| compound | symmetry | system | functional | remark | result |
|---|---|---|---|---|---|
| amorphous InGaZnO_x (In/Ga/Zn molar ratio 3/1/2) | - | O atom (bonded to 1 In, 1 Ga and 2 Zn; 2.77 Å from the defect) at an O vacancy (charge +2; the missing O was bonded to 2 In and 1 Ga; nearest metals In at 2.2 Å, In at 2.5 Å, Ga at 3.0 Å, Ga at 3.1 Å and In at 3.3 Å) | r²SCAN | such values missed their lab check; a learned potential made the glass; includes a lasting rearrangement of the glass | ¹⁷O quadrupole coupling C_Q (eQV_zz/h) -2.85 MHz; EFG tensor asymmetry 0.50 |
| B-Ta₂O₅ | C2/c | silver on the tantalum site | r2SCAN with HSE06 band edges | a further charge may be stable | lowest charge state that is stable -4 e |
| hybrid organosilica glass (SiCOH) with CH₂ substituted for one in four bridging oxygens (simulation cell Si₃₂C₁₆O₄₈H₃₂) | - | one H2O molecule, most favorable site in one cell, center to nearest glass atom 2.19 Å before insertion, shortest contact after insertion 1.96 Å for H–O, no thermal motion | r2SCAN+rVV10 | the glass is a bond-switching model | 7th highest harmonic frequency from the guest-only partial Hessian 160 cm^-1; 8th highest harmonic frequency from the guest-only partial Hessian 140 cm^-1; 9th highest harmonic frequency from the guest-only partial Hessian 120 cm^-1 |
| the gas-phase ion-pair formation e⁻ + InH2(OMe) → InH(OMe)⁺ + H⁻ + e⁻ | - | - | PBE0-D3(BJ)//ωB97X-D3(BJ) | not checked against measurements | thermodynamic energy threshold E_thr at 0 K 9.23 eV |
| reaction WCl6(g) + 2 SiCl4(g) + 7 H2(g) → WSi2(s) + 14 HCl(g) | - | - | rev-vdW-DF2 | this method missed its lab check, putting depositions too far uphill | reaction energy without zero-point or thermal corrections 6.23 eV; Gibbs free energy change at 200 °C for gaseous reactants and products each at 1 bar 3.11 eV; Gibbs free energy change at 300 °C for gaseous reactants and products each at 1 bar 2.46 eV; Gibbs free energy change at 400 °C for gaseous reactants and products each at 1 bar 1.82 eV |
| gas-phase dissociative ionization e⁻ + V(OiPr) → V + OiPr⁺ (rearranged) + 2 e⁻ | - | - | PBE0-D3(BJ)//ωB97X-D3(BJ) | not checked against measurements; a ground state's spin is unsure | thermodynamic energy threshold E_thr at 0 K 9.86 eV |
| InP (F-43m) at a substitutional Te doping level of 7.3×10²⁰ cm⁻³ (P-site dopant fraction x = 3.7%) | - | neutral dopants in a periodic supercell, lattice constants fixed at the undoped r2SCAN+rVV10 values, without SOC | r²SCAN | the same calculation in HSE06 missed its lab check | shift of the absorption onset to higher energy on filling the rigid bands of the undoped host with as many electrons 1.036 eV; optical effective mass for the same electron doping modeled by a rigid Fermi-level shift in the undoped host 0.276 m_0; unscreened plasma energy of the undoped host in the rigid-band approximation at the same electron concentration 1.90 eV |
| O adsorbed on clean Pt(111), coverage 11.2 nm⁻² | - | reaction O(g) → O(surface), 0.80 nm² supercell | rev-vdW-DF2//r2SCAN+rVV10 | r2SCAN+rVV10 missed its lab check; a rebuilt layer, which a real surface needn't reach; r2SCAN+rVV10's magnetism here may be an artefact | integral reaction energy at this coverage, averaged from zero coverage -4.01 eV |
| a-Si₃N₄ with an areal density of 4.3 per nm² for NH₂ and 4.3 per nm² for NH | - | reaction N-H* + WCl5 → N-WCl4* + HCl at a full inhibitor layer of acetic acid (bound by AcOH + NH2* → C2H3O2* + NH3; 4.3 per nm²), less one molecule per cell,, 1.16 nm² periodic slab, gas held at 10 Pa | transition-state theory on optB88-vdW//r2SCAN+rVV10 | not checked against measurements; an unconfirmed saddle; its edge-sharing tetrahedra may be unusually reactive; one patch of a glass that a learned potential made; the slab has a lower form; with estimated vibrations | Arrhenius activation energy at 400 °C, relative to the adsorbed state 1.46 eV; base-10 logarithm of the unimolecular rate constant from the adsorbed state in s⁻¹ at 400 °C 2.3; log10 γ (γ = reaction probability per collision) at 400 °C -5.9 |
| O vacancy in an Mo(110)/amorphous SiO₂/Mo(110) stack with 1.8 more O per nm² | - | interface 1, 1.7 Å from the electrode's outermost plane, site bonded to 2 Mo and 1 Si, 8.9×10¹³ /cm² | HSE | one site in one model; only metastable here; includes a wider rearrangement of the stack; not checked against measurements | defect formation energy at the electrode Fermi level, referenced to O₂ molecules 4.22 eV; O scavenging energy, site to electrode interstitial (negative if favorable) 3.61 eV; energy cost of taking O from this site to the nearer interface (negative = energy gain) 0.26 eV |
| amorphous InGaZnO₄ with a surface OH concentration of 6.9 per nm² | - | reaction O-In(acac)2* + H2O → O-In(OH)(acac)* + Hacac (co-reactant's ligand exchange; following O-H* + In(acac)3 → O-In(acac)2* + Hacac; the grafted In is bonded to two O of the surface), 1.16 nm² supercell | RPBE//r2SCAN+rVV10 | r2SCAN+rVV10 missed its lab check on barriers; a higher saddle may lie on the way; one patch of a glass that a learned potential made | ΔE‡ (from the adsorbed state) 1.05 eV; saddle-point energy relative to the separated reactants 0.40 eV; E_a,rev (from an intermediate) 0.36 eV; overall reaction barrier, maximum energy rise from any state to a subsequent state, including product desorption 1.26 eV |
| α-cristobalite SiO2(101) with 4.9 single silanols per nm² | - | band of the Hf-O stretch of OH bonded to Hf (mixed with the Hf-O stretch of O bonded to two Hf; skeletal bend at Hf bonded to five O; one mode per cell) at the reacting site after the step Hf-O-H* + HfCl4 → Hf-O-HfCl3* + HCl (earlier: HfCl4 binds at O-H and loses Cl as HCl, then H2O replaces the grafted group's Cl with OH, releasing HCl (three times)), 1.6 nm² cell | rev-vdW-DF2 | not checked against measurements; the product may have lower forms | integrated IR absorption intensity per cell, polarised along the surface normal 2.7 km/mol |